Simulation summary

We ran HSE06 ΔSCF on r²SCAN+rVV10 geometries on a C atom (bonded to 3 H and O) of intact adsorbed SiMe3(OMe) on clean monoclinic ZrO2(-111) surface (adsorbate coverage of 0.75 per nm²) (remark: not checked against measurements; at best metastable, as a reacted form is lower) and found that its core-level C 1s binding-energy shift (relative to C bonded to 3 H and O in gaseous SiMe3(OMe)) is -0.19 eV.

When a C atom (in a molecule with no bond to the surface; bonded to H and 2 C; one of 5 alike) of intact adsorbed PhSH on a-SiO2 functionalized with OH at 4.1 groups/nm² (adsorbate coverage of 0.69 per nm²) is calculated with HSE06 ΔSCF on r²SCAN+rVV10 geometries (remark: not checked against measurements; one small patch, and a learned potential made the glass; the surface is metastable, as it has a lower form), the core-level C 1s binding-energy shift (relative to C bonded to H and 2 C in gaseous PhSH, a mean over 5 such atoms) is -0.66 eV.